First-principles data

With HISS, we obtain for S substituted for the threefold-coordinated N of a dangling bond backed by three Ga, near the interface of SiO2 with the polar faces of Al0.25Ga0.75N (SiO2/Al0.25Ga0.75N interface 2, nitrogen-polar (000-1) orientation of the Al0.25Ga0.75N, 1.1 Å into the Al0.25Ga0.75N) (remark: one site in one model; not checked against measurements) a passivation reaction energy (negative if exothermic) exchanging atoms with orthorhombic S8 and N2 molecules (Fermi level at mid-gap of Al0.25Ga0.75N) of -0.94 eV.